First-principles data

tetragonal SiS2 (I-42d) by HSE06 => calculated bandgap 4.16 eV